Computed values

At the level of a mean-field microkinetic model on rev-vdW-DF2 (worse than guessing on published processes), thermal ALD of Pt on Pt(111) from PtF6, then H2O (doses: 10 Pa for 2 s then 100 Pa for 10 s, with 5 s purges) (remark: this model missed its lab check; saturation is unsure, as dense layers rebuild the surface; no growth of Pt, with solid PtO2 favoured; that may be false, as this functional puts deposition too far uphill) shows a net growth per cycle (GPC) of Pt at 100 °C of 0.00 atoms/nm².